Computed values

We ran ωB97M-V//r2SCAN+rVV10 on the ligand transfer F* + Zn(CH3)2 → CH3* + ZnF(CH3), which hands CH3 to a top Al atom (originally bonded to 2 O and 2 F) on surface-fluorinated α-Al<sub>2</sub>O<sub>3</sub>(0001), 10.2 F nm⁻² (lateral cell area of 1.37 nm²) (remark: not checked against measurements; the starting site has a lower form) and found that its E(most strongly bound state found) − E(separated reactants) is -1.32 eV and its reaction energy from the most stable bound state found to the separated products is 1.85 eV.

We ran r2SCAN meta-GGA on the V<sub>O</sub>–C<sub>O</sub> center in baddeleyite-type hafnia (at O sites with 4 Hf neighbors (average 2.20 Å) and 3 Hf neighbors (average 2.08 Å), spin moment 1 μB in the -1 charge state and 0 μB in the -2 charge state, with the -2 charge state in a metastable structure) (remark: such energies were too low in their lab check) and found that its E<sub>opt</sub> (vertical), electron photoionization to the conduction band from charge -2 is 1.29 eV.